First-principles data

first intermediate in the aqueous hydrolysis of the Si-N bond of SiF3-NHSiH3 (a cluster model of silicon nitride), 1 further explicit water, in pure water, associative path; at this point: adduct | ωB97M-V/SMD//B3LYP-D4 | Si-N WBO (bond to leaving group): 0.81 | IAO partial charge of the central Si: 1.99 e | q_IAO(leaving N): -1.20 e | Si-O WBO (newly formed bond): 0.39
the reaction SiHI2* → SiHI* + I* on Si-terminated Mo5Si3(110) | rev-vdW-DF2 | TS Si···I distance (bond cleavage): 2.80 Å | magnitude of the imaginary vibrational wavenumber at the saddle point, slab kept rigid: 40 1/cm | net Bader charge of the adsorbate at the transition state: -0.38 e | ZPE correction to E_a,fwd: -0.02 eV